DFT results

r2SCAN + spin-orbit coupling run on TlH2PO3 in Pna2_1, no. 33, conduction-band electrons finished: S (300 K, doping 1e+18 cm⁻³) = -475 uV/K, S (300 K, doping 1e+19 cm⁻³) = -280 uV/K, S (300 K, doping 1e+20 cm⁻³) = -111 uV/K, S (300 K, doping 1e+21 cm⁻³) = -27 uV/K
r2SCAN + spin-orbit coupling run on GaS2 in P-1, no. 2, conduction-band electrons finished: S (300 K, doping 1e+18 cm⁻³) = -433 uV/K, S (300 K, doping 1e+19 cm⁻³) = -243 uV/K, S (300 K, doping 1e+20 cm⁻³) = -107 uV/K, S (300 K, doping 1e+21 cm⁻³) = -38 uV/K
r2SCAN + spin-orbit coupling run on orthorhombic Bi2SiO5 in Cmc2_1, no. 36, conduction-band electrons finished: S (300 K, doping 1e+18 cm⁻³) = -492 uV/K, S (300 K, doping 1e+19 cm⁻³) = -295 uV/K, S (300 K, doping 1e+20 cm⁻³) = -116 uV/K, S (300 K, doping 1e+21 cm⁻³) = -18 uV/K
r2SCAN + spin-orbit coupling run on ordered InAs0.5P0.5 in I-42d, no. 122, conduction-band electrons (remark: The undoped crystal's own electrons and holes change the coefficient by 10 μV/K or more up to 10¹⁸ per cm³ at 900 K, and the second set's often at heavier doping and lower temperature too. Those values hang on the gap, and on giving electrons and holes the same relaxation time. r2SCAN usually makes a gap too narrow. HSE06 gives these bands a gap of 0.88 eV) finished: S (300 K, doping 1e+18 cm⁻³) = -128 uV/K, S (300 K, doping 1e+19 cm⁻³) = -41 uV/K
HSE06 + spin-orbit coupling run on BiCuZrS4 in Imma, electrons finished: S (300 K, doping 1e+18 cm⁻³) = -394 uV/K, S (300 K, doping 1e+19 cm⁻³) = -207 uV/K, S (300 K, doping 1e+20 cm⁻³) = -85 uV/K, S (300 K, doping 1e+21 cm⁻³) = -22 uV/K
r2SCAN + spin-orbit coupling run on Sr2Al6O11 in Pnnm, no. 58, conduction-band electrons finished: S (300 K, doping 1e+18 cm⁻³) = -389 uV/K, S (300 K, doping 1e+19 cm⁻³) = -201 uV/K, S (300 K, doping 1e+20 cm⁻³) = -62 uV/K
r2SCAN + spin-orbit coupling run on HoD3-type SmH3, hole carriers (remark: The undoped crystal's own electrons and holes change the coefficient by 10 μV/K or more up to 10¹⁸ per cm³ at 300 K, up to 10¹⁹ at 600 K and up to 10¹⁹ at 900 K, and the second set's often at heavier doping and lower temperature too. Those values hang on the gap, and on giving electrons and holes the same relaxation time. r2SCAN usually makes a gap too narrow. In the DFT code and without spin-orbit coupling, HSE06 gives these bands a gap of 0.43 eV) finished: S (300 K, doping 1e+18 cm⁻³) = 277 uV/K, S (300 K, doping 1e+19 cm⁻³) = 171 uV/K, S (300 K, doping 1e+20 cm⁻³) = 48 uV/K
HSE06 + spin-orbit coupling run on Ba3Ge6O12N2 in P-3, no. 147, conduction-band electrons finished: S (300 K, doping 1e+18 cm⁻³) = -378 uV/K, S (300 K, doping 1e+19 cm⁻³) = -190 uV/K, S (300 K, doping 1e+20 cm⁻³) = -57 uV/K